DFT results

Calculations on Ge substituting for As in ZrCuSiAs (space group P4/nmm) (1 in 8) with DFT-r2SCAN yield an energy of substitution of 0.7 eV.
With r²SCAN+rVV10, we obtain for the (100) surface plane of Ni₂Cu₃ (space group C2/m, monoclinic) (3.6 Å thin film) an average DOS within approximately ±0.2 eV of the Fermi level of 0.735 states/eV per atom, a spin polarization near EF of -50.32 % and a largest on-site spin moment of 0.687 μB.
Calculations on tetragonal TiH₂ (at a (001) biaxial strain of +1.6%) with DFT-PBEsol yield a cell parameter a of 3.227 Å and a unit-cell edge length c of 4.052 Å. Experimentally, unstrained TiH2 (ε, face-centred tetragonal, I4/mmm) has a = 4.44 Å (face-centred tetragonal cell, cathodically formed hydride layer).
With DFT-PBEsol, we obtain for Pd substituting for Pt (10-fold site) in PtNi3GeSi (space group P3m1) (25% Pd) a cell parameter a of 3.944 Å, a unit-cell edge length c of 11.04 Å, a doped-site bond distance d_avg, averaged over the 10 nearest neighbours of 2.525 Å and a change in average atomic volume of -0.644 %.
Calculations on BaSr₅GaBiO₂ (space group P4/mmm, tetragonal) with DFT-r2SCAN yield a D_calc of 5.281 g/cc, an average nearest-neighbour interatomic distance of 2.782 Å, a cell parameter a of 5.154 Å, a unit-cell edge length c of 10.49 Å, a mean Ba–neighbor distance (2 nearest neighbors) of 2.754 Å and a mean Sr–neighbor distance (2 nearest neighbors) of 2.569 Å.
With DFT (LDA), we obtain for a free-standing 2D crystal of ordered H₂Cd₀.₅Zn₀.₅O₂ (space group P2/m, monoclinic) (2-layer slab) a computed minimum direct band gap of 2.093 eV.
With MACE-MPA-0 (machine-learned potential), we obtain for ordered PbS₀.₂₅Se₀.₇₅ (space group C2/m, monoclinic) an average volume per atom of 29 A^3/atom.
With r²SCAN+D3(BJ), we obtain for TiVTe4 (space group P2/m) an average volume per atom of 26 A^3/atom.